Calculated properties

C8H7BrN2 [P21/c]; r2SCAN+rVV10; electron band mass: 4.90 m_0
ordered Cs$_{1.5}$Rb$_{0.5}$RhO$_3$ [C2/m]; r2SCAN+rVV10; electron band mass: 33.00 m_0
C$_{12}$H$_{10}$Br$_2$FeN$_2$O$_6$ [P2$_1$/c]; r2SCAN+rVV10; electron band mass: 7.20 m_0
C8H16CuN8Pt [P-1]; r2SCAN+rVV10; electron band mass: 27.00 m_0